First-principles data

Ag2InSn in Cmmm, -2% biaxial strain in the (010) plane / PBE / volume: 21.1 Å³ per atom